First-principles data

Calculations on the (110) surface of Ga3AlP4 [P-43m] with r2SCAN+rVV10 yield a surface energy σ of 1.1 J m-2.
Calculations on a (2-1-12) slab of calcium iridium oxide CaIr2O6 [P-31m] with r2SCAN meta-GGA yield a surface energy σ of 1.1 J m-2.
With r2SCAN meta-GGA, we obtain for a (110) slab of Pd2TiIn intermetallic [Fm-3m] a surface energy σ of 1.4 J m-2.
With r2SCAN+rVV10, we obtain for a (010) slab of cesium neodymium mercury telluride CsNdHgTe3 [Cmcm] a surface energy σ of 0.3 J m-2.
With r2SCAN meta-GGA, we obtain for an ordered Mg0.5Hg0.25Cd0.25S(102) slab [I-42m] a surface energy σ of 0.5 J m-2.
With r2SCAN meta-GGA, we obtain for the (10-10) surface of Mg3Nb6O11 [P-3m1] a surface energy σ of 1.8 J m-2.
With r2SCAN meta-GGA, we obtain for the (310) surface of Ba4ZnO [Immm] a surface energy σ of 0.3 J m-2.
With r2SCAN meta-GGA, we obtain for a (11-21) slab of lanthanum gold silicide LaAu3Si2 [P6/mmm] a surface energy σ of 0.6 J m-2.
Calculations on a kappa-phase Zr9Mo4B(11-20) slab with r2SCAN meta-GGA yield a surface energy σ of 2.1 J m-2.
With r2SCAN+rVV10, we obtain for an α-AgSbS2(102) slab [C2/c] a surface energy σ of 0.4 J m-2.
Calculations on a (10-14) slab of ScTiNi2Sn2 intermetallic [R3m] (non-spin-polarized) with r2SCAN meta-GGA yield a surface energy σ of 1.6 J m-2.
With r2SCAN meta-GGA, we obtain for a (021) slab of Cu2Al intermetallic [Cmcm] a surface energy σ of 1.6 J m-2.